First-principles data

## Ca6Sb2Te3 in C2/m
HSE results
calculated band gap: 1.2 eV

## Pb4PtIr3O14 in R-3m, rhombohedral
r²SCAN results
calculated band gap: 0.0 eV

## Ga2O3 in Ia-3
r²SCAN results
calculated band gap: 3.2 eV
experimental value: Ga2O3 (C2/m): band gap = 4.8 eV (approximate)

## Hf15Os16 in Fm-3m, no spin
r²SCAN results
calculated band gap: 0.0 eV

## Ba5Ge2N6 in C2/c, monoclinic
HSE06 with spin-orbit coupling results
calculated band gap: 2.3 eV

## AsO2 in Pna21
HSE results
calculated band gap: 3.6 eV

## Ag13Te in P-1, triclinic
r2SCAN+rVV10 results
calculated band gap: 0.0 eV

## HgZnBeTe3 in Pmn2_1, orthorhombic
HSE results
calculated band gap: 1.6 eV

## PbAlVO5 in P31
HSE results
calculated band gap: 4.2 eV

## FeGaAlSe4 in I-4
HSE results
calculated band gap: 2.6 eV

## CdSnSe2 in Cmc2_1, orthorhombic
DD-r2SCANH with spin-orbit coupling results
calculated band gap: 2.1 eV

## Tl3NbO4 in Pmn21
an optimally tuned hybrid with spin-orbit coupling results
calculated band gap: 3.4 eV

## K3Ca12Bi4Se3Br9 in R32, rhombohedral
r²SCAN results
calculated band gap: 1.6 eV

## Ca2MgSn3Te6 in P-3m1, trigonal
HSE06+D3 results
calculated band gap: 0.9 eV

## KAg2VS4 in I-42m
r²SCAN results
calculated band gap: 0.1 eV

## BeCO3 in R-3c, rhombohedral
HSE results
calculated band gap: 6.6 eV